Calculated properties

When Nb2PtAl3 (Cmmm, orthorhombic) ((001) plane strained biaxially by +2%) is calculated with WC, the electronic density of states near the Fermi level (within about 0.2 eV) is 0.441 states/eV per atom.
When PbZn4SSe4 (R3m) is calculated with r2SCAN, the direction-averaged hole mass mh (harmonic mean) is 0.438 mₑ.
When Na5CuO4 (C2/m) is calculated with GW (G0W0 from HSE06), the calculated electronic band gap is 3.6 eV.
When BeZn3Se4 (P-43m, cubic) is calculated with r2SCAN, the lattice parameter a is 5.540 Å, the crystal density is 5.088 g cm⁻³ and the average distance from each atom to its closest neighbor is 2.337 Å.
When BaCdGa (P63/mmc) (on the lattice of BaCdSn) is calculated with r²SCAN+SOC, the electronic density of states near the Fermi level (within about 0.2 eV) is 1.170 states/eV per atom.
When Mo2Ru (I4/mmm) is calculated with r2SCAN, the ΔHf is 0.2 eV per atom.
We ran vdW-DF3-opt1 on Ba2AlNbO6 (barium aluminum niobate) (Fm-3m, cubic) and found that its calculated electronic band gap is 3.0 eV.
We ran HSE06 on GaAl2PAs2 (Immm, orthorhombic) and found that its V/N is 18 Å^3/atom.
We ran AM05 on CdBi3N (Pm-3m) and found that its V/N is 24 Å^3/atom.
When MnFeInGa (Pmmm, orthorhombic) (biaxially strained by -3% in the (010) plane, cell otherwise fixed) is calculated with r2SCAN, the electronic density of states near the Fermi level (within about 0.2 eV) is 0.379 states/eV per atom, the average band velocity magnitude at EF is 6.270 10⁵ m/s, the spin polarization near EF is -6.27 %, the highest spin moment of any atom is 3.542 Bohr magnetons, the E_strained − E_unstrained is 24.40 meV/atom and the average in-plane stress (tensile positive) is -8.950 GPa.
When Cs2Li2Cd2Te3Se (C2, monoclinic) is calculated with r²SCAN+D3(BJ)-ATM, the lowest optical phonon frequency at Γ (imaginary shown as negative) is 42.58 cm⁻¹, the average high-frequency dielectric constant is 5.166 and the direction-averaged n(0) is 2.273.
We ran HSE06 on B4PAsSb2 (I-42m, tetragonal) (biaxially strained by +3% in the (001) plane, cell otherwise fixed) and found that its calculated electronic band gap is 1.2 eV.